DFT results

SiO2 on Si0.5Ge0.5(001) strained to Si, Si dangling bond (backed by two Si and one Ge, a centre of the Pb family) near the interface, 0.9 Å into the Si0.5Ge0.5 from interface 1, total charge 0, reaction: Si-H → bare Si + H in a nearby bond by RPBE (remark: one path at one site in one model; the products have a lower arrangement; the same calculation in HSE06 missed its lab check) -> energy difference between final and initial states, E$_f$ − E$_i$ 1.78 eV
clean In$_{0.5}$Ga$_{0.5}$As(110), N atom (bonded to 2 C and Si) of intact adsorbed SiMe2(NMe2)2, adsorbed at an areal density of 0.69/nm² by r2SCAN+rVV10 (remark: the alloy is an ordered stand-in) -> d(N–C) 1.45 Å, d(N–Si) 1.71 Å, z coordinate relative to the highest non-hydrogen atom of the slab without adsorbate 3.1 Å